## vacancy-ordered double perovskite rubidium hexachlorotellurate (#225)
r²SCAN+rVV10 results
highest phonon frequency: 306 cm-1
highest longitudinal phonon frequency at gamma: 302 cm-1
mean phonon frequency: 120 cm-1
Debye temperature of the mean phonon frequency: 231 K
widest phonon gap: 83 cm-1
zero point energy: 22.4 meV/atom

## MnSe$_{2}$O$_{5}$ (#60)
r²SCAN+U results
highest phonon frequency: 895 cm-1
mean phonon frequency: 340 cm-1
Debye temperature of the mean phonon frequency: 653 K
widest phonon gap: 132 cm-1
zero point energy: 63.3 meV/atom
isochoric specific heat at 298 K: 0.529 J/(g K)

## monoclinic neodymium niobate
r2SCAN meta-GGA results
highest phonon frequency: 837 cm-1
highest longitudinal phonon frequency at gamma: 837 cm-1
mean phonon frequency: 353 cm-1
Debye temperature of the mean phonon frequency: 677 K
widest phonon gap: 86 cm-1
zero point energy: 65.6 meV/atom

## ZnMo2O7 (P21)
r2SCAN meta-GGA results
highest phonon frequency: 996 cm-1
highest longitudinal phonon frequency at gamma: 996 cm-1
mean phonon frequency: 382 cm-1
Debye temperature of the mean phonon frequency: 734 K
widest phonon gap: 327 cm-1
zero point energy: 71.1 meV/atom

## spinel tricobalt tetraselenide (#227)
r2SCAN meta-GGA results
highest phonon frequency: 296 cm-1
mean phonon frequency: 197 cm-1
Debye temperature of the mean phonon frequency: 377 K
widest phonon gap: 0 cm-1
zero point energy: 36.6 meV/atom
isochoric specific heat at 298 K: 0.327 J/(g K)

## SbAs$_{2}$P (#6)
r²SCAN+rVV10 results
remark: may be too low, without LO-TO splitting
highest phonon frequency: 330 cm-1

## SrCrTeO$_{6}$ (#163)
r2SCAN meta-GGA results
highest phonon frequency: 738 cm-1
highest longitudinal phonon frequency at gamma: 737 cm-1
mean phonon frequency: 385 cm-1
Debye temperature of the mean phonon frequency: 738 K
widest phonon gap: 21 cm-1
zero point energy: 71.5 meV/atom

## Ca$_{2}$GaVO$_{6}$ (#14)
r2SCAN meta-GGA results
highest phonon frequency: 799 cm-1
mean phonon frequency: 347 cm-1
Debye temperature of the mean phonon frequency: 665 K
widest phonon gap: 113 cm-1
zero point energy: 64.5 meV/atom
isochoric specific heat at 298 K: 0.655 J/(g K)

## α-copper gallium oxide
r2SCAN meta-GGA results
highest phonon frequency: 767 cm-1
highest longitudinal phonon frequency at gamma: 755 cm-1
mean phonon frequency: 350 cm-1
Debye temperature of the mean phonon frequency: 672 K
widest phonon gap: 60 cm-1
zero point energy: 65.2 meV/atom

## VAu$_{2}$ (#71)
r2SCAN meta-GGA results
highest phonon frequency: 227 cm-1
mean phonon frequency: 130 cm-1
Debye temperature of the mean phonon frequency: 250 K
widest phonon gap: 34 cm-1
zero point energy: 24.2 meV/atom
isochoric specific heat at 298 K: 0.162 J/(g K)

## alpha-mercurous molybdate (#15)
r²SCAN+rVV10 results
highest phonon frequency: 904 cm-1
highest longitudinal phonon frequency at gamma: 900 cm-1
mean phonon frequency: 305 cm-1
Debye temperature of the mean phonon frequency: 586 K
widest phonon gap: 96 cm-1
zero point energy: 56.8 meV/atom

## Pr3Sb5O12 (I-43m)
r2SCAN meta-GGA results
highest phonon frequency: 704 cm-1
highest longitudinal phonon frequency at gamma: 692 cm-1
mean phonon frequency: 297 cm-1
Debye temperature of the mean phonon frequency: 570 K
widest phonon gap: 23 cm-1
zero point energy: 55.2 meV/atom

## Ca$_{3}$C$_{3}$Se (#187)
r2SCAN meta-GGA results
highest phonon frequency: 1778 cm-1
highest longitudinal phonon frequency at gamma: 1778 cm-1
mean phonon frequency: 356 cm-1
Debye temperature of the mean phonon frequency: 683 K
widest phonon gap: 499 cm-1
zero point energy: 66.3 meV/atom

## BaWTeO$_{5}$F$_{2}$ (#14)
r2SCAN meta-GGA results
highest phonon frequency: 939 cm-1
highest longitudinal phonon frequency at gamma: 939 cm-1
mean phonon frequency: 326 cm-1
Debye temperature of the mean phonon frequency: 625 K
widest phonon gap: 55 cm-1
zero point energy: 60.6 meV/atom

## Cu$_{2}$CdSiTe$_{2}$S$_{2}$ (#5)
r2SCAN meta-GGA results
highest phonon frequency: 482 cm-1
highest longitudinal phonon frequency at gamma: 482 cm-1
mean phonon frequency: 177 cm-1
Debye temperature of the mean phonon frequency: 340 K
widest phonon gap: 79 cm-1
zero point energy: 32.9 meV/atom

## NiMn$_{2}$O$_{8}$ (#147)
r²SCAN+U+rVV10 results
highest phonon frequency: 1064 cm-1
highest longitudinal phonon frequency at gamma: 1063 cm-1
mean phonon frequency: 431 cm-1
Debye temperature of the mean phonon frequency: 827 K
widest phonon gap: 441 cm-1
zero point energy: 80.2 meV/atom